Computed values

ZrNiSi2 (Pmn21) by DFT (r2SCAN) -> density 6.012 g/cc, mean distance to the closest neighbouring atom 2.446 angstrom, cell length a 3.840 angstrom, unit-cell edge length b 5.687 angstrom, lattice parameter c 5.212 angstrom, average distance from the Zr site to its 10 nearest neighbors 2.842 angstrom
Mn2Fe2Ni3 (Imm2) by DFT (PBEsol) (remark: doubtful) -> density 9.132 g/cc, mean distance to the closest neighbouring atom 2.395 angstrom, cell length a 2.430 angstrom, unit-cell edge length b 3.485 angstrom, lattice parameter c 17.07 angstrom, average distance from the Ni site to its 14 nearest neighbors 2.598 angstrom
AuSnSb (P213), +1% biaxial strain in the (001) plane by DFT (r2SCAN) -> density 9.585 g/cc, mean distance to the closest neighbouring atom 2.782 angstrom, minimum first-shell coordination distance d_min of Sb 2.780 angstrom, longest Sb–neighbour distance in the first coordination sphere 2.887 angstrom, lattice strain perpendicular to the (001) planes -0.643 %
Se (C2/m) by r²SCAN+D3(BJ) -> density 4.820 g/cc, mean distance to the closest neighbouring atom 2.348 angstrom, unit-cell edge length b 5.111 angstrom, β angle of the conventional unit cell 91.52 °, mean distance between the Se site and its first-shell neighbors 2.348 angstrom; vs measured: Se (phase not stated): density = 4.79 g/cm³ (one of several solid forms)
Fe2Te (Cmcm) by rVV10 -> density 7.302 g/cc, mean distance to the closest neighbouring atom 2.422 angstrom, cell length a 3.599 angstrom, unit-cell edge length b 16.62 angstrom, lattice parameter c 3.639 angstrom, average distance from the Fe site to its 10 nearest neighbors 2.482 angstrom
Cs2RbTaS2Se2 (Ccc2) by hybrid DFT (HSE06) -> density 4.064 g/cc, mean distance to the closest neighbouring atom 2.740 angstrom, cell length a 10.60 angstrom, unit-cell edge length b 13.08 angstrom, lattice parameter c 8.890 angstrom
LuAg5 (C2/m) by DFT (r2SCAN) -> density 10.61 g/cc, mean distance to the closest neighbouring atom 2.931 angstrom, cell length a 9.467 angstrom, unit-cell edge length b 4.112 angstrom, lattice parameter c 6.040 angstrom, β angle of the conventional unit cell 108.0 °
WTi2 (P-1) by DFT (r2SCAN) -> density 9.408 g/cc, mean distance to the closest neighbouring atom 2.682 angstrom, cell length a 2.807 angstrom, unit-cell edge length b 5.348 angstrom, lattice parameter c 6.940 angstrom, average distance from the Ti site to its 8 nearest neighbors 2.801 angstrom